Calculated properties

- gaseous Ir(thd)3, from the crystal with space group C2/c, 4 formula units per primitive cell, hypothetical packing copied from the Sc analogue, an ordered model of a disordered crystal: rev-vdW-DF2 μ 0.01 D, average Ir–O bond length 2.009 Å
- gaseous NbH(CH3O)Cp(CO)3: ωB97X-D3(BJ) μ 3.17 D